Computed values

Q: What does r2SCAN meta-GGA give for LaYIrPd [F-43m]?
A: The E_f is -0.80 eV/atom.

Q: What does r²SCAN+U shifted to the HSE06 gap give for YAgNiF6 [P-31c]?
A: The real part of the refractive index at 589 nm with the electric field perpendicular to c is 1.54 and the c-axis refractive index at 589 nm is 1.51.